DFT results

Cu2MnSiS4(1 0 0) surface (space group I-42m), film 10.6 angstroms in thickness by DFT (PBEsol) -> ionization potential (IP) 6.10 eV
PbHfO3(1 1 0) surface (space group C2/m), film 7.5 angstroms in thickness by hybrid DFT (HSE06) -> ionization potential (IP) 5.80 eV